Simulation summary

When the (110) surface of Ta2WAl (P4/mmm) (9.4 Å film) is calculated with r2SCAN, the E_vac − EF is 5.0 eV.
When a N-on-O substitution (N_O) in rhombohedral double perovskite Ba2LaIrO6 (1 of 18 replaced) is calculated with PBEsol, the density of states N(E) averaged over approximately EF ± 0.4 eV is 0.419 states/eV per atom, the spin polarization P close to the Fermi level is -39.16 %, the total magnetization of the cell is 2.974 μ_B and the maximum local spin moment is 0.931 μ_B.